gas-phase reaction RhCp(CO)2 + H2 → RhH(CO)2 + CpH by ωB97M-V//PBE0-D3(BJ) (remark: not checked against measurements) -> reaction enthalpy at 298 K 169.9 kJ/mol, ΔG_rxn at 298 K and 1 bar 150 kJ/mol, ΔG_rxn at 500 K and 1 bar 136 kJ/mol, ΔG_rxn at 700 K and 1 bar 123 kJ/mol
H atom transfer from adsorbed CH₂C(CH₂)N to the Al-terminated θ-CuAl₂(001) surface, leaving CH₂C(CH)N* by rev-vdW-DF2 (remark: not checked against measurements; the surface itself rearranges) -> energy change of the surface reaction, each species adsorbed on its own 1.10 eV
amorphous SiO2, one HF molecule, at one cell's bottleneck, in a ring of 8 Si and 8 O atoms, centred 2.17 Å from the nearest atom of the undisturbed glass, closest contact H to O 1.58 Å, at the transition state by r2SCAN+rVV10 (remark: a learned potential made the glass) -> highest harmonic vibrational wavenumber of the guest in the rigid glass 3590 cm⁻¹, harmonic vibrational frequency of the guest's 2nd highest mode with the glass atoms frozen 740 cm⁻¹, 3rd highest harmonic frequency from the guest-only partial Hessian 590 cm⁻¹, harmonic wavenumber ν̃ of the 4th highest guest mode in a rigid glass matrix 300 cm⁻¹, harmonic wavenumber ν̃ of the 5th highest guest mode in a rigid glass matrix 120 cm⁻¹
orthorhombic intermetallic YCd₃ (space group #63), structure optimized with r2SCAN, axes chosen so that b > a > c by LAK -> (ρ₀λ)_a, constant mean free path 20.9 ×10⁻¹⁶ Ω m², (ρ₀λ)_b, constant mean free path 18.2 ×10⁻¹⁶ Ω m², c-axis ρ₀λ figure of merit in the constant-mean-free-path approximation 11.8 ×10⁻¹⁶ Ω m², resistivity-mean free path product ρλ in the constant-λ approximation (from the orientationally averaged conductivity) 16.0 ×10⁻¹⁶ Ω m²
dissociation of Si₃H₈* into SiH₃SiH₂SiH₂* and H* on the Si-terminated C54 TiSi₂(111) surface precovered with 10.3 Cl atoms/nm², simulation cell of 1.36 nm² in the surface plane by rev-vdW-DF2 (remark: this method missed its lab check on clean surfaces' barriers; the surface itself rearranges; the layer rearranges into a lower form than its reference; an adsorbed state may be short-lived; the layer has a lower arrangement that the search missed; counts from the reactant's rearranged layer; the top may be too high, as its layer is in a higher form than the reactant's; may include a further rebuilding of the surface) -> E_a,rev (from separately adsorbed products) 1.75 eV
pair of neutral Sn and Hg atoms in vacuum, lowest-lying state found, rV(r)/(Z_1Z_2) in atomic units by scalar-relativistic r2SCAN (remark: not checked against measurements) -> interatomic screening function at 1.5 Å separation 0.00102, interatomic screening function at 1.6 Å separation 0.000704, interatomic screening function at 1.8 Å separation 0.000322, interatomic screening function at 2 Å separation 0.000131, interatomic screening function at 2.2 Å separation 3.76e-05, interatomic screening function at 2.4 Å separation -6.02e-06
gas-phase dissociative ionization e⁻ + SiMe3(O2CH) → SiMe2(O2CH)⁺ + CH3 + 2 e⁻ by ωB97M-V//ωB97X-D3(BJ) (remark: not checked against measurements) -> thermochemical threshold at 0 K 9.60 eV
perovskite (SrTiO₃)_4 cell with N occupying 1 and F occupying 1 of the O positions, minimum-energy configuration among those sampled, fully optimized, Pm symmetry, a ≤ b ≤ c in pseudocubic notation, monodomain, clamped-cell response at 0 K by LDA (remark: the same calculation in r2SCAN+rVV10 missed its lab check; functionals give different space groups; the cell is polar, so this may be a frozen ferroelectric's response; omits the quantum motion that keeps real SrTiO3 non-polar) -> effective dielectric constant along the b axis over a ±1 MV/cm field range 88.0, b-axis polarization induced by an electric field of 1 MV/cm 7.70 μC/cm2, energy storage density at 1 MV/cm along b 3.76 J/cm³
gas-phase dissociation AlCl2(OtBu)⁻ → AlCl(OtBu)⁻ + Cl by ωB97M-V//ωB97X-D3(BJ) (remark: not checked against measurements) -> dissociation energy at 0 K 3.87 eV
α-Al₂O₃, native oxygen interstitial (Oᵢ), net magnetization 0 μB (q = 0), 1 μB (q = -1) by HSE06 + one-dimensional multiphonon theory (remark: one charge is never the lowest (negative U); from an extrapolated curve; other routes probably dominate; such values missed their lab check badly, and real capture can be far faster) -> direct NMP electron capture cross section, 300 K, charge state 0 6.8e-20 cm², direct NMP electron capture cross section, 150 K, charge state 0 7.4e-20 cm², direct NMP electron capture cross section, 450 K, charge state 0 7.2e-20 cm², electron capture coefficient C_n at 300 K by direct multiphonon capture, initial charge state 0 1.3e-12 cm³/s, E_a of the electron capture cross section around 300 K, defect initially in charge state 0 0.00 eV
the Σ59 (553)[1-10] symmetric tilt grain boundary in CsCl-type IrAl by r2SCAN + Landauer transport (remark: this method missed its lab check on pure metals' clean boundaries; may not be converged) -> area-specific resistance 9.06 fΩ m², mean electron reflectance 73.7 %, Landauer G/A 0.08139 ×10¹⁵ S/m²
orthorhombic ZrSi₂ (zirconium silicide) (space group #63), (011) facet, outer planes as cut: Si/Zr/Si2/Zr at depths of 0.0/0.2/0.7/1.2 Å, axes: 3.7 × 14.8 × 3.7 Å by rev-vdW-DF2 (remark: not checked against measurements; the surface reconstructs far from this termination) -> surface formation energy 2.08 J m-2